Computed values

We ran a mean-field microkinetic model on rev-vdW-DF2 (worse than guessing on published processes) on thermal atomic layer deposition of Ru on Ru(0001) from Ru(Me-amd)2(CO)2 and HCHO, with the metal precursor dosed first (doses: 10 Pa for 2 s then 100 Pa for 10 s, with 5 s purges, Me-amd: N,N'-dimethylacetamidinate) (remark: this model missed its lab check; the model has no sink for the precursor's carbon, so any that stays limits growth; by-products leave only because the model's crowding weakens their binding; self-limited growth, with solid C favoured) and found that its net Ru deposition per ALD cycle at 300 °C is 0.46 atoms/nm².